Simulation summary

Q: What does LDA on r2SCAN+rVV10 geometries give for an unsupported (101) nanosheet comprising 6 cationic layers of t-ZrO<sub>2</sub> (P42/nmc) (indexed on a 3.6 × 3.6 × 5.2 Å cell, with 2 H2O taken up on each face, doped with 1 Si for Zr per 45 Å² cell, dopants in the second cation layer) (remark: not checked against measurements; sensitive to the arrangement of H)?
A: The change on doping in the vacuum-level step (face near the dopants minus far face) is 0.29 eV.

Q: What does optB88-vdW//rev-vdW-DF2 give for the H-precovered Mo(110) slab (9.1 H atoms/nm²) with adsorbed Mo(acac)3 (1.75 nm² cell, acac: acetylacetonate) (remark: the same calculation in rev-vdW-DF2 missed its lab check on clean surfaces)?
A: The adsorption energy (negative if bound) is -5.32 eV and the change in adsorption energy from the clean surface (positive if weaker) is 1.19 eV.